{"formula": "Sc/P co-substituted Hf0.5Zr0.5O2 (monoclinic, P21/c) with cation fractions of 3.12% and 3.12%, respectively", "case": "stress-free, one quasi-random Hf15Zr15ScPO64 cell", "xc": "r2SCAN+rVV10", "ECN of P": 4.0, "mean bond length of phosphorus atoms [Å]": 1.560, "ECN of O": 3.2, "mean bond length of oxygen atoms [Å]": 2.092}
{"formula": "monoclinic HfO2 (P21/c) containing P substituents at 12.5% of cation sites, with charge neutrality kept by cation vacancies at 3.12% of cation sites", "case": "stress-free, one quasi-random Hf27P4O64 cell", "xc": "r2SCAN+rVV10", "ECN of P": 4.0, "mean bond length of phosphorus atoms [Å]": 1.549, "ECN of Hf": 6.3, "mean bond length of hafnium atoms [Å]": 2.112, "ECN of O": 2.6, "mean bond length of oxygen atoms [Å]": 1.964}